First-principles data

compound, theory, result
oxygen on Ru_ML/Pt(111), "r2SCAN (VASP, four layers)", adsorption energy of oxygen at a coverage of 1/4 ML -3.30 eV; O adsorption energy (θ = 1/4 → 1/2 ML) -2.78 eV; energy of adsorption of additional oxygen from 1/2 up to 1 monolayer coverage -2.48 eV
oxygen on Pd_ML/Pt(111), "RPA (VASP, free layers: 2, layers: 4)", adsorption energy of oxygen at a coverage of 1/4 ML -1.29 eV; O adsorption energy (θ = 1/4 → 1/2 ML) -0.71 eV
oxygen on -4.9%-strained Re_ML/Rh/Pd(111), the mean of r2SCAN and BEEF-vdW, adsorption energy of oxygen at a coverage of 1/4 ML -3.05 eV; O adsorption energy (θ = 1/4 → 1/2 ML) -2.98 eV; energy to exchange the top two layers with adsorbed oxygen 0.39 eV per atom
oxygen on the (111) face of platinum, "r2SCAN (our DFT code, four layers)", adsorption energy of oxygen at a coverage of 1/4 ML -1.22 eV; O adsorption energy (θ = 1/4 → 1/2 ML) -0.68 eV
oxygen on a monolayer of Cu on Ir(111) at -2% strain, "HSE06 (VASP, free layers: 2, k points: 12, layers: 4)", adsorption energy of oxygen at a coverage of 1/4 ML -1.52 eV; adsorbate-induced work function change at 1/4 ML 1.16 eV
oxygen on the (111) face of rhodium subjected to +1% strain, "RPA (GPAW, free layers: 2, layers: 4)", adsorption energy of oxygen at a coverage of 1/4 ML -1.91 eV; O adsorption energy (θ = 1/4 → 1/2 ML) -1.56 eV
oxygen on -0.7%-strained Ru_ML/Pd/Pt(111), "BEEF-vdW (Quantum ESPRESSO, free layers: 2, k points: 12, layers: 4)", adsorption energy of oxygen at a coverage of 1/4 ML -3.10 eV
oxygen on Mo_ML/Pd(111), the mean of r2SCAN and BEEF-vdW, adsorption energy of oxygen at a coverage of 1/4 ML -4.08 eV; O adsorption energy (θ = 1/4 → 1/2 ML) -4.08 eV; energy of adsorption of additional oxygen from 1/2 up to 1 monolayer coverage -3.75 eV; adsorbate-induced work function change at 1/4 ML -0.07 eV; ω_⊥ of adsorbed O at θ = 1/4 ML 489 cm^-1; energy to exchange the top two layers with adsorbed oxygen 0.92 eV per atom
oxygen on a monolayer of Co on Co on Ni(111) at +1% strain, the mean of r2SCAN and BEEF-vdW, adsorption energy of oxygen at a coverage of 1/4 ML -2.63 eV; adsorbate-induced work function change at 1/4 ML 0.60 eV; energy to exchange the top two layers with adsorbed oxygen 0.00 eV per atom
oxygen on a monolayer of Pt on Ir on Pt(111), the mean of r2SCAN and BEEF-vdW, adsorption energy of oxygen at a coverage of 1/4 ML -0.96 eV; O adsorption energy (θ = 1/4 → 1/2 ML) -0.54 eV; energy of adsorption of additional oxygen from 1/2 up to 1 monolayer coverage 0.36 eV; adsorbate-induced work function change at 1/4 ML 0.35 eV; ω_⊥ of adsorbed O at θ = 1/4 ML 428 cm^-1; energy to exchange the top two layers with adsorbed oxygen -0.19 eV per atom
O/Rh_2ML/Ru(0001) (+1.4% strain), "r2SCAN (our DFT code, free layers: 2, k points: 12, layers: 4)", adsorption energy of oxygen at a coverage of 1/4 ML -2.38 eV; O adsorption energy (θ = 1/4 → 1/2 ML) -1.63 eV
oxygen on Re(0001) at -1% strain, "r2SCAN (our DFT code, four layers)", adsorption energy of oxygen at a coverage of 1/4 ML -3.76 eV; ω_⊥ of adsorbed O at θ = 1/4 ML 550 cm^-1
oxygen on the (111) face of silver subjected to +6.5% strain, the mean of r2SCAN and BEEF-vdW, adsorption energy of oxygen at a coverage of 1/4 ML -0.73 eV; adsorbate-induced work function change at 1/4 ML 1.03 eV; energy to exchange the top two layers with adsorbed oxygen 0.00 eV per atom
oxygen chemisorbed on a one-atom-thick palladium overlayer on the (0001) face of ruthenium at -1.3 percent strain, RPA (GPAW), adsorption energy of oxygen at a coverage of 1/4 ML -0.84 eV
O adsorbed on monolayer Pt on Ag/Au(111), "RPA (VASP, free layers: 2, layers: 4)", adsorption energy of oxygen at a coverage of 1/4 ML -1.57 eV; O adsorption energy (θ = 1/4 → 1/2 ML) -0.86 eV
oxygen on the (0001) face of zirconium, "r2SCAN (our DFT code, four layers)", adsorption energy of oxygen at a coverage of 1/4 ML -6.30 eV
oxygen on the (0001) face of scandium subjected to +3% strain, "r2SCAN (VASP, four layers)", adsorption energy of oxygen at a coverage of 1/4 ML -6.86 eV; O adsorption energy (θ = 1/4 → 1/2 ML) -6.75 eV
oxygen on a monolayer of Pt on Ir on Ru(0001) at +3.5% strain, "r2SCAN (VASP, k points: 12)", adsorption energy of oxygen at a coverage of 1/4 ML -0.92 eV; O adsorption energy (θ = 1/4 → 1/2 ML) -0.54 eV
oxygen on a monolayer of Rh on Ir on Rh(111) at -2% strain, the mean of r2SCAN and BEEF-vdW, adsorption energy of oxygen at a coverage of 1/4 ML -1.94 eV; ω_⊥ of adsorbed O at θ = 1/4 ML 499 cm^-1; energy to exchange the top two layers with adsorbed oxygen 0.21 eV per atom
oxygen on a monolayer of Mo on W(110) at +1% strain, "r2SCAN (our DFT code, four layers)", adsorption energy of oxygen at a coverage of 1/4 ML -4.51 eV; ω_⊥ of adsorbed O at θ = 1/4 ML 486 cm^-1
O on Re–Os–Re(0001) under +1% strain, the mean of r2SCAN and BEEF-vdW, adsorption energy of oxygen at a coverage of 1/4 ML -3.62 eV; energy to exchange the top two layers with adsorbed oxygen 0.34 eV per atom
oxygen on the (110) face of molybdenum subjected to +2% strain, the mean of r2SCAN and BEEF-vdW, adsorption energy of oxygen at a coverage of 1/4 ML -4.30 eV; O adsorption energy (θ = 1/4 → 1/2 ML) -4.02 eV; energy of adsorption of additional oxygen from 1/2 up to 1 monolayer coverage -3.50 eV; adsorbate-induced work function change at 1/4 ML 0.02 eV; ω_⊥ of adsorbed O at θ = 1/4 ML 468 cm^-1; energy to exchange the top two layers with adsorbed oxygen 0.00 eV per atom
O/Sc_2ML/Zr(0001) (-1.6% strain), the mean of r2SCAN and BEEF-vdW, adsorption energy of oxygen at a coverage of 1/4 ML -6.30 eV; energy to exchange the top two layers with adsorbed oxygen 0.00 eV per atom
oxygen on Tc_ML/Re(0001), the mean of r2SCAN and BEEF-vdW, adsorption energy of oxygen at a coverage of 1/4 ML -3.70 eV; ω_⊥ of adsorbed O at θ = 1/4 ML 502 cm^-1; energy to exchange the top two layers with adsorbed oxygen 0.20 eV per atom